The band of the O-H stretch of weakly hydrogen-bonded OH bonded to Hf and Si (one mode per cell) at the reacting site after the step O-H* + O-Hf(OH)3* → (O)2Hf(OH)2* + H2O (earlier: HfCl4 binds at O-H and loses Cl as HCl, then H2O replaces the grafted group's Cl with OH, releasing HCl (three times)) on amorphous SiO2 with 4.1 OH per nm² (1.5 nm² cell) was studied in PBEsol (remark: one small patch, and a learned potential made the glass; the product may have lower forms), where its mean internuclear distance r of the bonds taking part in the stretch equals 0.982 Å.

Ca diffusion by exchange with a vacancy in vanadium aluminum carbide (P63/mmc, no. 194) (Al-site substitutional–vacancy pair, vacancy also on the Al site) was studied in RPBE on r²SCAN geometries (remark: not checked against measurements), where its Eb(solute–vacancy), with Eb > 0 for attraction equals 0.11 eV.

the reaction Hf(MeCp)2(NH)* → Hf(MeCp)(NH)* + (MeCp)* on Hf/N-terminated HfN(100) was studied in harmonic transition-state theory on RPBE//rev-vdW-DF2 (remark: an adsorbate's ring lies on the surface, and has nearly left its metal), where its log10 of the rate constant of the forward reaction in s⁻¹ at 200 °C equals 13.0, its log10 of the rate constant of the forward reaction in s⁻¹ at 300 °C equals 13.1 and its log10 of the rate constant of the forward reaction in s⁻¹ at 400 °C equals 13.1.

F replacing O paired with Hf replacing Al in theta-alumina (charge -1, spin 1/2, on the O site with 3 Al at a mean 1.83 Å and the Al site with 6 O at a mean 1.93 Å, about C1 symmetry, nucleus: O with 3 Al at 1.76 to 1.81 Å, 3.26 Å from the atom with the most spin) was studied in DD-PBE0 on HSE06 geometries, where its isotropic ¹⁷O hyperfine constant A_iso equals -44.7 MHz, its ¹⁷O anisotropic hfi parameter (A∥ − a)/2 equals -6.73 MHz, its ¹⁷O quadrupole coupling constant equals 3.57 MHz and its spin density integrated over the atom's Voronoi cell equals 0.046 electrons.